Calculated properties

DFT-PBEsol gives PbSnSSe [P2/m, #10] an incompressibility of 57 GPa.

DFT-PBEsol gives CsRb₂I₃ [P3̄m1, #164] an incompressibility of 11 GPa.

PET-MAD-S 1.6 (machine-learned potential) gives Cs₃KAu₂P₂ [Pm, #6] an incompressibility of 20 GPa.

DFT-PBEsol gives TaMnCoAl [F-43m] an incompressibility of 229 GPa.